Computed values

W (110), bare, reaction Ru(EtCp)(NC4H4) → C11H12NRu* + H* (by C-H scission; Ru(EtCp)(NC4H4) = (ethylcyclopentadienyl)(pyrrolyl)ruthenium), supercell area 1.13 nm², p_gas = 10 Pa by transition-state theory on r²SCAN+rVV10 (remark: this method missed its lab check on sticking probabilities; crowded by its periodic images; the adsorbed molecule has a nearly broken bond; with estimated vibrations) → Arrhenius activation energy of the reaction from the adsorbed state (250 °C) 1.36 eV, log10 of the prefactor of the reaction from the adsorbed state in s⁻¹ (250 °C) 13.0, log10 of the rate constant of the reaction from the adsorbed state in s⁻¹ (250 °C) -0.1
amorphous Al2O3 with 7.2 OH per nm², reaction O-H* + APTES → O-Si(OEt)2(C3H8N)* + EtOH (APTES = (3-aminopropyl)triethoxysilane), 1.11 nm² cell, gas at 10 Pa by transition-state theory on ωB97M-V//r²SCAN+rVV10 (remark: r2SCAN+rVV10 missed its lab check on sticking probabilities; crowded by its periodic images; one patch of a glass that a learned potential made; the slab has a lower form) → Arrhenius activation energy of the reaction from the adsorbed state (250 °C) 1.29 eV, log10 of the rate constant of the reaction from the adsorbed state in s⁻¹ (250 °C) -0.5, log10 of the reverse rate constant in s⁻¹ (250 °C) -4.2, log10 of the reaction probability per collision (250 °C) -0.3
methylated amorphous SiO2 as a model for SiOCH, with 2.8 Si–CH3 nm⁻² and 1.4 OH nm⁻², reaction O-H* + RuCpEt(CO)2 → O-RuEt(CO)2* + CpH (RuCpEt(CO)2 = dicarbonyl(cyclopentadienyl)(ethyl)ruthenium), supercell area 1.45 nm², p_gas = 10 Pa by transition-state theory on HSE06-D3(BJ)//r²SCAN+rVV10 (remark: r2SCAN+rVV10 missed its lab check on sticking probabilities; one patch of a glass that a learned potential made; the slab may have a lower form) → Arrhenius activation energy of the reaction from the adsorbed state (250 °C) 1.25 eV, log10 of the rate constant of the reaction from the adsorbed state in s⁻¹ (250 °C) 0.8, log10 of the reverse rate constant in s⁻¹ (250 °C) 10.1, log10 of the reaction probability per collision (250 °C) -11.7
Ru (0001), bare, reaction Ru(EtCp)2 → C14H17Ru* + H* (by C-H scission; Ru(EtCp)2 = bis(ethylcyclopentadienyl)ruthenium) at a full inhibitor layer of 1,3-dimethylimidazol-2-ylidene (bound by IMe → C5H7N2* + ½ H2; 3.8 per nm²), less one molecule per cell,, supercell area 1.57 nm², p_gas = 10 Pa by transition-state theory on rev-vdW-DF2//r²SCAN+rVV10 (remark: not checked against measurements; with estimated vibrations) → Arrhenius activation energy of the reaction from the adsorbed state (250 °C) 0.88 eV, log10 of the rate constant of the reaction from the adsorbed state in s⁻¹ (250 °C) 4.3, log10 of the reverse rate constant in s⁻¹ (250 °C) 8.1, log10 of the reaction probability per collision (250 °C) -6.8
amorphous Si3N4 bearing 4.3 fluorine atoms and 4.3 NH groups per square nanometer, reaction aniline → NHPh* + H* (by N-H scission, opening one of the surface's Si-N bonds), supercell area 1.16 nm², p_gas = 10 Pa by transition-state theory on r²SCAN+rVV10 (remark: this method missed its lab check on sticking probabilities; its edge-sharing tetrahedra may be unusually reactive; one patch of a glass that a learned potential made; the slab has a lower form) → Arrhenius activation energy of the reaction from the adsorbed state (250 °C) 1.11 eV, log10 of the prefactor of the reaction from the adsorbed state in s⁻¹ (250 °C) 12.8, log10 of the rate constant of the reaction from the adsorbed state in s⁻¹ (250 °C) 2.2, log10 of the reverse rate constant in s⁻¹ (250 °C) -1.6, log10 of the forward rate per site in s⁻¹, ignoring the reverse reaction (250 °C) -4.3
TiN(111) capped by 1 ML O in the next-layer N positions, with one in three O bearing H, reaction O-H* + Mo(MeCp)(CO)2(NO) → O-Mo(CO)2(NO)* + MeCpH (Mo(MeCp)(CO)2(NO) = dicarbonyl(methylcyclopentadienyl)(nitrosyl)molybdenum), supercell area 0.93 nm², p_gas = 10 Pa by transition-state theory on rev-vdW-DF2//r²SCAN+rVV10 (remark: this method missed its lab check on sticking probabilities; the path was followed in a higher electronic state) → Arrhenius activation energy of the reaction from the adsorbed state (250 °C) 1.46 eV, log10 of the rate constant of the reaction from the adsorbed state in s⁻¹ (250 °C) -1.8, log10 of the reverse rate constant in s⁻¹ (250 °C) 5.8, log10 of the reaction probability per collision (250 °C) -13.2
Cu (111), bare, reaction Hf(OtBu)4 → C16H35HfO4* + H* (by C-H scission; Hf(OtBu)4 = tetrakis(tert-butoxo)hafnium) at a full inhibitor layer of butylphosphonic acid (bound by BuPO3H2 → PC4H10O3* + ½ H2; 5.4 per nm²), supercell area 1.48 nm², p_gas = 10 Pa by transition-state theory on r²SCAN+rVV10 (remark: not checked against measurements; a surface atom is drawn up, over an unknown barrier; from a constrained structure, not a true saddle; with estimated vibrations) → Arrhenius activation energy of the reaction from the adsorbed state (250 °C) 3.43 eV, log10 of the prefactor of the reaction from the adsorbed state in s⁻¹ (250 °C) 11.6, log10 of the rate constant of the reaction from the adsorbed state in s⁻¹ (250 °C) -21.5, log10 of the reaction probability per collision (250 °C) -37.3